Calculated properties

Formula; Space group; Method; Density of states within about 0.2 eV of the Fermi energy [states/eV per atom]; Shear modulus (VRH average) [GPa]; Young's modulus (Voigt–Reuss–Hill average) [GPa]; C11 [GPa]; C12 [GPa]; C13 [GPa]
Cu2GaN2I; I-4m2; BLYP; 0.384; 28.93; 78.52; 155.4; 107.6; 56.60